DFT results

- monoclinic Nb<sub>2</sub>AlTiC<sub>4</sub> (space group C2/m, #12), (010) slab, thickness t = 6.2 Å: DFT-PBEsol D(E) averaged from about 0.2 eV below to about 0.2 eV above E<sub>F</sub> 0.383 states/eV per atom
- monoclinic RhMg<sub>2</sub>Ca<sub>8</sub> (space group C2/m, #12), (001) slab, thickness t = 6.7 Å: DFT-PBEsol D(E) averaged from about 0.2 eV below to about 0.2 eV above E<sub>F</sub> 1.085 states/eV per atom
- tetragonal Pd<sub>4</sub>CoFe (space group P4/mmm, #123): DFT-PBEsol D(E) averaged from about 0.2 eV below to about 0.2 eV above E<sub>F</sub> 0.859 states/eV per atom, DOS spin polarization near E<sub>F</sub> -62.99 %, Hill shear modulus 84.75 GPa, Hill-averaged Young's modulus 223.1 GPa, single-crystal elastic constant C11 344.0 GPa, single-crystal elastic constant C12 92.34 GPa
- GaAu, (10-10) thin film, around 10 angstroms thick, outermost gallium swapped out for silicon: HSEsol+SOC (remark: doubtful) D(E) averaged from about 0.2 eV below to about 0.2 eV above E<sub>F</sub> 0.285 states/eV per atom
- La2AuGe (space group P4/mmm), (110) surface, 5.1 Å film: DFT-PBEsol D(E) averaged from about 0.2 eV below to about 0.2 eV above E<sub>F</sub> 1.033 states/eV per atom
- hexagonal In<sub>3</sub>AgRh<sub>2</sub>La<sub>3</sub> (space group P-62m, #189): DFT-r2SCAN D(E) averaged from about 0.2 eV below to about 0.2 eV above E<sub>F</sub> 0.699 states/eV per atom
- Hf4NiSi (space group P4/mcc), (101) surface, 8.0 Å film: rMS-RPBEl D(E) averaged from about 0.2 eV below to about 0.2 eV above E<sub>F</sub> 0.939 states/eV per atom
- Ti3SiC (space group Pnma), (001) surface, 11.8 Å film: DFT-HSE06 D(E) averaged from about 0.2 eV below to about 0.2 eV above E<sub>F</sub> 0.531 states/eV per atom
- trigonal Ga<sub>2</sub>Ni<sub>3</sub>Mn (space group P-3m1, #164), (10-10) slab, thickness t = 3.5 Å: DFT-r2SCAN D(E) averaged from about 0.2 eV below to about 0.2 eV above E<sub>F</sub> 0.589 states/eV per atom, DOS spin polarization near E<sub>F</sub> -50.38 %, largest on-site spin moment 3.916 Bohr magnetons
- triclinic MoTi<sub>5</sub> (space group P-1, #2), (110) slab, thickness t = 5.3 Å: DFT-r2SCAN D(E) averaged from about 0.2 eV below to about 0.2 eV above E<sub>F</sub> 1.259 states/eV per atom
- rhombohedral PtIr<sub>3</sub> (space group R-3m, #166), (11-20) slab, thickness t = 4.1 Å: DFT (LDA) D(E) averaged from about 0.2 eV below to about 0.2 eV above E<sub>F</sub> 2.102 states/eV per atom
- LaCoAl (space group C2/m): DFT-r2SCAN D(E) averaged from about 0.2 eV below to about 0.2 eV above E<sub>F</sub> 0.635 states/eV per atom